Task: estimate the PET-MAD-S 1.6 (machine-learned potential) result for Al6P3AsSb2 (space group P3m1, No. 156) (fixed Ga6P3AsSb2 cell).
Answer: arithmetic mean of the Voigt and Reuss shear moduli 37.26 GPa, VRH-averaged elastic modulus E 94.90 GPa, elastic tensor component C11 122.1 GPa, elastic tensor component C12 44.57 GPa, elastic tensor component C13 37.72 GPa and elastic tensor component C33 144.8 GPa